HSE06+D3 run on H2HgNBr (Pmma) finished: shear modulus (VRH average) = 9.92 GPa, E_VRH = 26.82 GPa, ν_VRH = 0.352, speed of sound (longitudinal, polycrystalline) = 2.704 km s⁻¹, polycrystalline shear wave velocity = 1.292 km s⁻¹, θD from the mean sound velocity = 169.7 K
rVV10 run on InAlTe3 (Cmc21) finished: shear modulus (VRH average) = 8.47 GPa, E_VRH = 23.11 GPa, frequency of the highest optical mode at Γ in the computed cell = 319.0 cm^-1, ν_VRH = 0.364
PET-OMat-S (machine-learned potential) run on CoIr2Cu3Al3 (Fmm2) finished: shear modulus (VRH average) = 70.02 GPa, E_VRH = 184.7 GPa, frequency of the highest optical mode at Γ in the computed cell = 375.7 cm^-1, enthalpy of mixing ΔH_mix from the I4mm end members CoCuAl and IrCuAl = 1.813 meV/atom, ν_VRH = 0.319, speed of sound (longitudinal, polycrystalline) = 5.085 km s⁻¹
PBEsol run on BaCuPS4 (I-4) finished: shear modulus (VRH average) = 11.13 GPa, E_VRH = 30.23 GPa, elastic stiffness constant C11 = 68.54 GPa, elastic stiffness constant C12 = 26.81 GPa, elastic stiffness constant C13 = 30.75 GPa
MACE-MPA-0 (machine-learned potential) run on Y2Sc2CSn2 (I4/mmm) finished: shear modulus (VRH average) = 53.48 GPa, E_VRH = 130.3 GPa, elastic stiffness constant C11 = 162.2 GPa, elastic stiffness constant C12 = 45.81 GPa, elastic stiffness constant C13 = 34.70 GPa, elastic stiffness constant C33 = 142.2 GPa
MACE-MPA-0 (machine-learned potential) run on NbNi2 (Cmcm) finished: shear modulus (VRH average) = 68.01 GPa, E_VRH = 179.7 GPa, ν_VRH = 0.321, speed of sound (longitudinal, polycrystalline) = 5.446 km s⁻¹, polycrystalline shear wave velocity = 2.795 km s⁻¹, θD from the mean sound velocity = 392.7 K
SevenNet-l3i5 (machine-learned potential) run on TaV2W3 (P4/mmm) finished: shear modulus (VRH average) = 52.78 GPa, E_VRH = 148.0 GPa, elastic stiffness constant C11 = 324.8 GPa, elastic stiffness constant C12 = 224.0 GPa, elastic stiffness constant C13 = 223.5 GPa, elastic stiffness constant C33 = 285.6 GPa
EAM (force field) run on Ti3Co2Cu3 (P-62m) finished: shear modulus (VRH average) = 31.23 GPa, E_VRH = 84.88 GPa, elastic stiffness constant C11 = 118.1 GPa, elastic stiffness constant C12 = 85.46 GPa, elastic stiffness constant C13 = 90.46 GPa, elastic stiffness constant C33 = 140.1 GPa
PET-MAD-S 1.6+D3(BJ) (machine-learned potential) run on Li2Y2I5Br3 (Cm) finished: shear modulus (VRH average) = 7.97 GPa, E_VRH = 20.06 GPa, frequency of the highest optical mode at Γ in the computed cell = 274.2 cm^-1, enthalpy of mixing ΔH_mix from the P2/m end members LiYI4 and LiYBr4 = 3.796 meV/atom, ν_VRH = 0.258
PET-MAD-S 1.6 (machine-learned potential) run on CdZn4Se4Te (R3m) finished: shear modulus (VRH average) = 24.21 GPa, E_VRH = 63.14 GPa, elastic stiffness constant C11 = 88.67 GPa, elastic stiffness constant C12 = 34.83 GPa, elastic stiffness constant C13 = 32.63 GPa, elastic stiffness constant C33 = 106.3 GPa
SevenNet-0 (machine-learned potential) run on Co4Cu (R-3m) finished: shear modulus (VRH average) = 36.87 GPa, E_VRH = 104.7 GPa, elastic stiffness constant C11 = 347.9 GPa, elastic stiffness constant C12 = 191.0 GPa, elastic stiffness constant C13 = 151.4 GPa, elastic stiffness constant C33 = 294.8 GPa
MACE-MPA-0 (machine-learned potential) run on Sn5SiGe8 (Cm) finished: shear modulus (VRH average) = 21.46 GPa, E_VRH = 56.71 GPa, frequency of the highest optical mode at Γ in the computed cell = 297.9 cm^-1, enthalpy of mixing ΔH_mix from the C2/m end members Sn3Ge4 and Si3Ge4 = 11.88 meV/atom, ν_VRH = 0.321, hardness (Vickers, empirical estimate) = 3.240 GPa
PET-OMAD-S (machine-learned potential) run on Hf2ZrTiN4 (P3m1) finished: shear modulus (VRH average) = 145.3 GPa, E_VRH = 364.6 GPa, elastic stiffness constant C11 = 455.7 GPa, elastic stiffness constant C12 = 157.9 GPa, elastic stiffness constant C13 = 126.8 GPa, elastic stiffness constant C33 = 497.5 GPa
PET-OMat-S (machine-learned potential) run on La3Sb2S (P-3m1) finished: shear modulus (VRH average) = 30.93 GPa, E_VRH = 78.81 GPa, elastic stiffness constant C11 = 97.21 GPa, elastic stiffness constant C12 = 33.70 GPa, elastic stiffness constant C13 = 44.93 GPa, elastic stiffness constant C33 = 82.04 GPa
Stillinger-Weber (force field) run on Cd3Zn2Se3S2 (Cm) finished: shear modulus (VRH average) = 34.52 GPa, E_VRH = 87.92 GPa, frequency of the highest optical mode at Γ in the computed cell = 426.5 cm^-1, ν_VRH = 0.274, speed of sound (longitudinal, polycrystalline) = 4.605 km s⁻¹, polycrystalline shear wave velocity = 2.571 km s⁻¹
PET-OMat-S (machine-learned potential) run on TaNb2MoW12 (Fmmm) finished: shear modulus (VRH average) = 112.0 GPa, E_VRH = 295.1 GPa, frequency of the highest optical mode at Γ in the computed cell = 270.8 cm^-1, enthalpy of mixing ΔH_mix from the Pmmm end members NbMoW6 and TaNbW6 = -0.338 meV/atom, ν_VRH = 0.317, speed of sound (longitudinal, polycrystalline) = 4.988 km s⁻¹
BEEF-vdW run on CuAgAl2Te4 (I-4) finished: shear modulus (VRH average) = 18.67 GPa, E_VRH = 48.92 GPa, enthalpy of mixing ΔH_mix from the I-42d end members CuAlTe2 and AgAlTe2 = 6.83 meV/atom, ν_VRH = 0.310, speed of sound (longitudinal, polycrystalline) = 3.673 km s⁻¹, polycrystalline shear wave velocity = 1.927 km s⁻¹
MACE-MPA-0 (machine-learned potential) run on CoCrAs2 (Pmn21) finished: shear modulus (VRH average) = 69.95 GPa, E_VRH = 174.1 GPa, ν_VRH = 0.244, speed of sound (longitudinal, polycrystalline) = 5.252 km s⁻¹, polycrystalline shear wave velocity = 3.055 km s⁻¹, θD from the mean sound velocity = 414.4 K
PBEsol run on CdS (P42/mnm) finished: shear modulus (VRH average) = 10.76 GPa, E_VRH = 30.35 GPa, elastic stiffness constant C11 = 58.78 GPa, elastic stiffness constant C12 = 51.89 GPa, elastic stiffness constant C13 = 50.35 GPa, elastic stiffness constant C33 = 98.04 GPa; vs observed: CdS (hexagonal, P63mc): shear modulus = 15 GPa (293 K, polycrystal average from single-crystal data), Young's modulus = 42 GPa (293 K, polycrystal average from single-crystal data)
PBEsol run on KCdBiCl6 (P312) finished: shear modulus (VRH average) = 5.63 GPa, E_VRH = 14.93 GPa, elastic stiffness constant C11 = 30.81 GPa, elastic stiffness constant C12 = 17.66 GPa, elastic stiffness constant C13 = 10.09 GPa
HSE06 run on Cs2AlH4F (P4/mmm) finished: shear modulus (VRH average) = 13.51 GPa, elastic stiffness constant C33 = 64.18 GPa, elastic stiffness constant C44 = 15.24 GPa, enthalpy of mixing ΔH_mix from the P4/mmm end members Cs2AlF5 and Cs2AlH5 = 24.08 meV/atom, ν_VRH = 0.151, speed of sound (longitudinal, polycrystalline) = 3.188 km s⁻¹
MACE-MPA-0 (machine-learned potential) run on Ni3Al3Ga (R-3m) finished: shear modulus (VRH average) = 59.73 GPa, E_VRH = 156.8 GPa, elastic stiffness constant C11 = 234.9 GPa, elastic stiffness constant C12 = 102.4 GPa, elastic stiffness constant C13 = 80.65 GPa, elastic stiffness constant C33 = 259.9 GPa
r2SCAN run on SrCaTa2N2O4 (Pm) finished: shear modulus (VRH average) = 89.72 GPa, E_VRH = 226.8 GPa, ν_VRH = 0.264, speed of sound (longitudinal, polycrystalline) = 6.136 km s⁻¹, polycrystalline shear wave velocity = 3.477 km s⁻¹, θD from the mean sound velocity = 489.4 K
MACE-MPA-0 (machine-learned potential) run on TaNi7As2 (I4/mmm) finished: shear modulus (VRH average) = 57.51 GPa, E_VRH = 155.8 GPa, elastic stiffness constant C11 = 242.7 GPa, elastic stiffness constant C12 = 151.1 GPa, elastic stiffness constant C13 = 152.6 GPa, elastic stiffness constant C33 = 211.1 GPa
MACE-MPA-0 (machine-learned potential) run on Sc3Zn7Ga2 (C2/m) finished: shear modulus (VRH average) = 39.26 GPa, E_VRH = 101.0 GPa, ν_VRH = 0.286, speed of sound (longitudinal, polycrystalline) = 4.643 km s⁻¹, polycrystalline shear wave velocity = 2.540 km s⁻¹, θD from the mean sound velocity = 330.3 K
SevenNet-0 (machine-learned potential) run on Y2IrIn (P4/mmm) (remark: doubtful: it relaxed to a cell whose proportions differ from the given one's by over 8%) finished: shear modulus (VRH average) = 20.65 GPa, E_VRH = 55.06 GPa, elastic stiffness constant C11 = 84.22 GPa, elastic stiffness constant C12 = 41.70 GPa, elastic stiffness constant C13 = 43.00 GPa, elastic stiffness constant C33 = 71.96 GPa
SevenNet-0 (machine-learned potential) run on BaSr3Mg2Si4O14 (Cm) finished: shear modulus (VRH average) = 40.43 GPa, E_VRH = 104.2 GPa, frequency of the highest optical mode at Γ in the computed cell = 959.4 cm^-1, enthalpy of mixing ΔH_mix from the P-421m end members Ba2MgSi2O7 and Sr2MgSi2O7 = 1.328 meV/atom, ν_VRH = 0.289, speed of sound (longitudinal, polycrystalline) = 6.055 km s⁻¹
MACE-MPA-0 (machine-learned potential) run on HfZr2O (C2/c) finished: shear modulus (VRH average) = 57.69 GPa, E_VRH = 153.1 GPa, frequency of the highest optical mode at Γ in the computed cell = 406.7 cm^-1, enthalpy of mixing ΔH_mix from the R-3c end members Zr3O and Hf3O = 9.827 meV/atom, ν_VRH = 0.327, speed of sound (longitudinal, polycrystalline) = 5.077 km s⁻¹
MACE-MPA-0 (machine-learned potential) run on Rb2RuI6 (Fm-3m) finished: shear modulus (VRH average) = 3.82 GPa, E_VRH = 9.85 GPa, elastic stiffness constant C11 = 11.71 GPa, elastic stiffness constant C12 = 5.94 GPa, elastic stiffness constant C44 = 4.60 GPa, ν_VRH = 0.291
MACE-MPA-0+D3(BJ) (machine-learned potential) run on double perovskite La2NiTiO6 finished: shear modulus (VRH average) = 78.44 GPa, E_VRH = 204.5 GPa, ν_VRH = 0.304, speed of sound (longitudinal, polycrystalline) = 6.520 km s⁻¹, polycrystalline shear wave velocity = 3.463 km s⁻¹, θD from the mean sound velocity = 500.5 K
SevenNet-l3i5 (machine-learned potential) run on BaPdO3 (P63mc) finished: shear modulus (VRH average) = 21.98 GPa, E_VRH = 59.38 GPa, elastic stiffness constant C11 = 103.0 GPa, elastic stiffness constant C12 = 41.62 GPa, elastic stiffness constant C13 = 36.62 GPa, elastic stiffness constant C33 = 172.9 GPa
PET-OMAD-S (machine-learned potential) run on La2Ir2Pt4Zn (C2/m) finished: shear modulus (VRH average) = 44.61 GPa, E_VRH = 122.0 GPa, frequency of the highest optical mode at Γ in the computed cell = 230.0 cm^-1, enthalpy of mixing ΔH_mix from the P-3m1 end members La2Pt6Zn and La2Ir6Zn = 28.89 meV/atom, ν_VRH = 0.367, speed of sound (longitudinal, polycrystalline) = 3.744 km s⁻¹